{"compound": "one-monolayer-thick SnS nanosheet adopting the SnS structure type", "system": "nonpolar phase at the polar phase's lattice constants, under -1% biaxial strain", "method": "r2SCAN+rVV10", "remark": "not checked against measurements", "total-energy difference E − E(polar) [meV per 4-atom cell]": 99.65}
{"compound": "two-dimensional GeS monolayer with the SnS-type lattice", "system": "at +4% strain along the zigzag axis with the other axis held, in a form with the cell's two metals shifted opposite ways, on the polar form's lattice", "method": "r2SCAN", "remark": "not checked against measurements", "total-energy difference E − E(polar) [meV per 4-atom cell]": 223.90}